First-principles data

## orthorhombic ZnGaON (Pmc2_1, #26)
the study of doping limits (r2SCAN, against HSE06's band edges) results
p-type pinning level E_pin − E_VBM: 2.06 eV
n-type Fermi-level pinning position below the conduction band edge: -0.32 eV

## triclinic Cu2ZnSnTe3Se (P1, #1)
the study of doping limits (r2SCAN, against HSE06's band edges) results
p-type pinning level E_pin − E_VBM: -0.11 eV
n-type Fermi-level pinning position below the conduction band edge: 0.14 eV
larger of the n-type and p-type doping limits: 0.14 eV

## antiperovskite Sr3GeO (Pnma, #62)
the study of doping limits (r2SCAN+rVV10, against HSE06's band edges) results
p-type pinning level E_pin − E_VBM: -0.80 eV

## Sr3Ta2O8 (C2/c)
the study of doping limits (r2SCAN, against HSE06's band edges) results
p-type pinning level E_pin − E_VBM: 1.76 eV